Computed values

When the (11-21) Ca3Mg3In2Ga surface [P-62m, No. 189] (half a layer of Ga termination above half a layer of Mg and 2 In) is calculated with r²SCAN, the vacuum work function is 3.7 eV. We ran r²SCAN with HSE06 band edges on Ti-site Ni in cubic strontium titanate [Pm-3m, No. 221] (at the defect's most favorable μ limit) (remark: further charges may be stable; The perfect crystal gains by a distortion that a defect or a carrier set off in another calculation, so it is probably unstable at 0 K, and these numbers are for the undistorted form) and found that its formation energy at the VBM for charge state 0 is 0.61 eV, its formation energy at the VBM for charge state -1 is 2.10 eV and its formation energy at the VBM for charge state -2 is 3.59 eV. We ran r²SCAN with HSE06 band edges on Pb on Bi's site in AgBi3O2(PO4)2 [P1] (site 1a at 0.18 0.59 0.07, in equilibrium with the phases into which the crystal would decompose) (remark: further charges may be stable) and found that its formation energy at the VBM for charge state 0 is 1.15 eV and its formation energy at the VBM for charge state -1 is 2.27 eV. When the (130) surface of CaFe5O7 [Cmcm] (ending in CaO (out of CaO3) over 2 O, 2 Fe, 2 O (out of CaO3), 2 Fe, 2 O, 2 Fe, 2 O, 2 Fe, CaO3, 2 Fe, 2 O, 2 O, 2 Fe, CaO3 and 2 Fe, from the bulk band edges) is calculated with r²SCAN+U, the electron affinity (EA) is 2.9 eV. We ran r²SCAN+rVV10 with HSE06 band edges on antisite Zn on the Be sublattice in ZnBeTe2 [Pmn2_1, No. 31] (at the defect's most favorable μ limit) and found that its defect formation energy at mid-gap is 0.04 eV. We ran r²SCAN with HSE06 band edges on N on S's site in wurtzite ZnS [P63mc] (in the growth that favours it most) (remark: further charges may be stable) and found that its defect formation energy at mid-gap is 1.48 eV. When the (110) surface of Sc3WO7 [C2221] (ending in half a plane of O over 2 O and 2 Sc and, on the other side, ending in half a plane of O over 2 O, O, Sc2W2, O, 2 O, 2 O and 2 O) is calculated with r²SCAN+U, the average surface energy is 0.97 J/m2, the E − E_VBM of occupied surface states is 0.48 eV and the tensile surface stress averaged over both faces and all in-plane directions is 2.1 N/m. When the (101) UCoAs2 surface [P4/nmm, No. 129] (As termination above CoAs) is calculated with r²SCAN, the surface formation energy is 1.2 J/m2.